Task: estimate the WC result for hexagonal diamond Si (No. 194) (+3% biaxial strain in the (10-10) plane, other dimensions held).
Answer: energy relative to the unstrained cell 24.82 meV/atom and mean in-plane stress, positive in tension 6.090 GPa

Q: What does BLYP give for Ag$_3$Sn (No. 221) (remark: doubtful)?
A: The density of states within about 0.2 eV of the Fermi level is 0.323 states/eV per atom.